First-principles data

## BaKSb [P63/mmc]
PBE results
ΔE_f: -0.82 eV atom⁻¹

## rock-salt ScN
PBE results
ΔE_f: -1.90 eV atom⁻¹
experiment: formation enthalpy = -284.5 kJ/mol (single crystal, 298 K)

## Mn3Si [Pm-3m]
r2SCAN results
ΔE_f: -0.23 eV atom⁻¹
experiment: Mn3Si (cubic, Fm-3m): formation enthalpy = -110.5 kJ/mol (298 K)

## Au5Pd2Rb3 [Cmmm]
r2SCAN results
ΔE_f: -0.25 eV atom⁻¹

## NdOH [P21/m]
r2SCAN results
ΔE_f: -2.32 eV atom⁻¹

## CrMn2TlO6 [Cm]
r²SCAN+rVV10 results
ΔE_f: -1.99 eV atom⁻¹

## NaSrCdBi [F-43m]
r2SCAN results
ΔE_f: -0.56 eV atom⁻¹

## PdCaCl4 [P-421m]
r²SCAN+rVV10 results
ΔE_f: -1.67 eV atom⁻¹

## chalcopyrite InAgTe2
r²SCAN+rVV10 results
ΔE_f: -0.33 eV atom⁻¹
experiment: formation enthalpy = -123 kJ/mol

## Ag11MnO2 [C2/m]
r2SCAN results
ΔE_f: -0.41 eV atom⁻¹

## ZnCo4Sc [F-43m]
r2SCAN results
ΔE_f: -0.16 eV atom⁻¹

## In2Te3 [Imm2]
r²SCAN+rVV10 results
ΔE_f: -0.41 eV atom⁻¹
experiment: In2Te3 (F-43m): formation enthalpy = -47.4 kcal/mol, or -0.411 eV/atom (298 K, combustion calorimetry)

## Fe3CoSe4 [P-42m]
r2SCAN results
ΔE_f: -0.36 eV atom⁻¹

## OsThTe [F-43m]
r2SCAN results
ΔE_f: -0.47 eV atom⁻¹

## InRbH2 [I41/amd]
r2SCAN results
ΔE_f: -0.21 eV atom⁻¹

## CeRb2Br6 [C2/c], non-spin-polarized
r²SCAN+rVV10 results
ΔE_f: -1.91 eV atom⁻¹

## NaHSO4 [P21/c]
r²SCAN+rVV10 results
ΔE_f: -1.65 eV atom⁻¹
experiment: NaHSO4 (P-1): formation enthalpy = -1130 kJ/mol (298 K)

## dhcp Co [P63/mmc]
PBE results
ΔE_f: 0.01 eV atom⁻¹
experiment: Co (face-centered cubic, Fm-3m): formation enthalpy = 0.11 kcal/mol (298 K, relative to hexagonal Co)

## orthorhombic ZrCaO3
r2SCAN results
ΔE_f: -3.60 eV atom⁻¹
experiment: formation enthalpy = -1766.9 kJ/mol, or -3.6625 eV/atom (298 K)

## Fe2SrBaO5 [C2]
r²SCAN+rVV10 results
ΔE_f: -2.35 eV atom⁻¹

## TlSrF3 [P21/m]
r2SCAN results
ΔE_f: -3.24 eV atom⁻¹

## AlCuTh [P-62m]
r2SCAN results
ΔE_f: -0.36 eV atom⁻¹

## Li5Tl2 [R-3m]
PBE results
ΔE_f: -0.24 eV atom⁻¹

## TlHg2KAs2 [P21/m]
r²SCAN+rVV10 results
ΔE_f: -0.20 eV atom⁻¹